Computed values

PBE+D3(BJ) gives Pb substituting for In in InGaSe2 (P-6m2) (1 in 8) a cell length a of 3.910 angstrom, a length of lattice vector c of 16.48 angstrom, a doped-site bond distance d<sub>avg</sub>, averaged over the 4 nearest neighbours of 2.834 angstrom and a volume change per atom of 1.135 %.